Computed values

At the r2SCAN level, Mg5SeS4 in I4/mmm shows an electrons per atom (filled shells, Se 4p) of 5.5, a band centre from the valence band top (filled shells, Se 4p) of -1.98 eV, an electrons per atom (filled shells, S 3p) of 5.5 and a band centre from the valence band top (filled shells, S 3p) of -2.11 eV. At the r2SCAN level, tetragonal MoRu5Ga4 in No. 123 shows an electrons per atom (filled shells, Mo 4d) of 5.0, a band centre from the Fermi level (filled shells, Mo 4d) of -3.34 eV, an electrons per atom (filled shells, Ru 4d) of 7.4, a band centre from the Fermi level (filled shells, Ru 4d) of -2.41 eV, an electrons per atom (filled shells, Ga 4s) of 0.9 and a band centre from the Fermi level (filled shells, Ga 4s) of -7.57 eV. At the r²SCAN+U level, monoclinic Cu5Mn2O2(PO4)4 in No. 5 shows an electrons per atom (filled shells, O 2p) of 5.1 and a band centre from the valence band top (filled shells, O 2p) of -3.79 eV. According to r²SCAN+rVV10, monoclinic CaLa2YSb4 in No. 10 has an electrons per atom (filled shells, La 5d) of 2.0, an electrons per atom (filled shells, La 4f) of 0.2, a band centre from the Fermi level (filled shells, La 4f) of -0.74 eV, an electrons per atom (filled shells, Y 4d) of 1.9, an electrons per atom (filled shells, Sb 5s) of 1.6 and a band centre from the Fermi level (filled shells, Sb 5s) of -8.14 eV. According to r2SCAN, monoclinic PtAl3 in No. 11 has an electrons per atom (filled shells, Pt 5d) of 9.0, a band centre from the Fermi level (filled shells, Pt 5d) of -4.90 eV, an electrons per atom (filled shells, Al 3p) of 2.1 and a band centre from the Fermi level (filled shells, Al 3p) of -4.24 eV. At the r²SCAN+rVV10 level, orthorhombic RbMnThS3 in No. 63 shows an electrons per atom (filled shells, Rb 4p) of 6.0, a band centre from the Fermi level (filled shells, Rb 4p) of -12.48 eV, an electrons per atom (filled shells, Mn 3d) of 5.5, a band centre from the Fermi level (filled shells, Mn 3d) of -3.36 eV, an electrons per atom (filled shells, Th 6d) of 2.5 and an electrons per atom (filled shells, Th 5f) of 0.6. At the r²SCAN+rVV10 level, triclinic Ba3Pt4Bi4 in No. 2 shows an electrons per atom (filled shells, Ba 5p) of 6.0, a band centre from the Fermi level (filled shells, Ba 5p) of -13.66 eV, an electrons per atom (filled shells, Pt 5d) of 9.3, a band centre from the Fermi level (filled shells, Pt 5d) of -2.87 eV, an electrons per atom (filled shells, Bi 6s) of 1.8 and a band centre from the Fermi level (filled shells, Bi 6s) of -11.20 eV. According to r2SCAN, tetragonal Ti2MoMn in No. 123 has an electrons per atom (filled shells, Ti 3d) of 2.9, a band centre from the Fermi level (filled shells, Ti 3d) of -1.55 eV, an electrons per atom (filled shells, Mo 4d) of 5.6, a band centre from the Fermi level (filled shells, Mo 4d) of -1.79 eV, an electrons per atom (filled shells, Mn 3d) of 5.6 and a band centre from the Fermi level (filled shells, Mn 3d) of -2.67 eV. According to r2SCAN, Ba3In2GeSi in Imm2 has an electrons per atom (filled shells, Ge 4s) of 1.5, a band centre from the Fermi level (filled shells, Ge 4s) of -7.93 eV, an electrons per atom (filled shells, Ge 4p) of 3.7, a band centre from the Fermi level (filled shells, Ge 4p) of -1.65 eV, an electrons per atom (filled shells, Si 3p) of 3.6 and a band centre from the Fermi level (filled shells, Si 3p) of -1.68 eV. At the r²SCAN+rVV10 level, orthorhombic Cs2AuVS4 in No. 70 shows an electrons per atom (filled shells, Cs 5p) of 6.0, a band centre from the valence band top (filled shells, Cs 5p) of -8.35 eV, an electrons per atom (filled shells, Au 5d) of 9.4, a band centre from the valence band top (filled shells, Au 5d) of -4.03 eV, an electrons per atom (filled shells, V 3d) of 3.8 and a band centre from the valence band top (filled shells, V 3d) of -2.87 eV. At the r2SCAN level, monoclinic Sc3RuGe3 in No. 12 shows an electrons per atom (filled shells, Ge 4p) of 3.1 and a band centre from the Fermi level (filled shells, Ge 4p) of -3.09 eV. At the r²SCAN+U level, monoclinic Cs3Cu2HgF9 in No. 5 shows an electrons per atom (filled shells, Cs 5p) of 6.0, a band centre from the valence band top (filled shells, Cs 5p) of -5.17 eV, an electrons per atom (filled shells, Cu 3d) of 9.1, a band centre from the valence band top (filled shells, Cu 3d) of -2.81 eV, an electrons per atom (filled shells, Hg 5d) of 9.9 and a band centre from the valence band top (filled shells, Hg 5d) of -4.37 eV. According to r2SCAN, Ti8C3ON4 in R-3m has an electrons per atom (filled shells, Ti 3d) of 2.6, a band centre from the Fermi level (filled shells, Ti 3d) of -3.88 eV, an electrons per atom (filled shells, C 2p) of 3.4, a band centre from the Fermi level (filled shells, C 2p) of -3.86 eV, an electrons per atom (filled shells, O 2p) of 5.0 and a band centre from the Fermi level (filled shells, O 2p) of -6.81 eV. At the r2SCAN level, tetragonal UScPt6 in No. 123 shows an electrons per atom (filled shells, Pt 5d) of 8.9 and a band centre from the Fermi level (filled shells, Pt 5d) of -3.48 eV. At the r2SCAN level, tetragonal TiP2S6 in No. 84 shows an electrons per atom (filled shells, Ti 3d) of 2.6, a band centre from the valence band top (filled shells, Ti 3d) of -2.41 eV, an electrons per atom (filled shells, P 3p) of 2.9, an electrons per atom (filled shells, S 3p) of 4.5 and a band centre from the valence band top (filled shells, S 3p) of -2.70 eV. At the r2SCAN level, orthorhombic FeIrPt2 in No. 65 shows an electrons per atom (filled shells, Fe 3d) of 6.4, a band centre from the Fermi level (filled shells, Fe 3d) of -3.69 eV, an electrons per atom (filled shells, Ir 5d) of 8.0, a band centre from the Fermi level (filled shells, Ir 5d) of -3.39 eV, an electrons per atom (filled shells, Pt 5d) of 8.9 and a band centre from the Fermi level (filled shells, Pt 5d) of -4.05 eV.